Calculated properties

Crystal & System & Functional & Remark & Infrared intensity I⊥ (per cell, field perpendicular to the surface plane) [km/mol] \\
\hline
α-cristobalite SiO2(101) with a single-silanol density of 4.9 nm⁻² & band of the Si-O stretch of OH bonded to Al and Si (one mode per cell) at the reacting site after the step O-SiMe3* + AlMe2(OiPr) → O-AlMe(OiPr)* + SiMe4 (earlier: SiMe3(NMe2) binds at O-H and loses NMe2 as HNMe2), computational cell 1.6 nm² in area & rev-vdW-DF2 & not checked against measurements; the product may have lower forms; less sure, as it couples to atoms that were held & 38 \\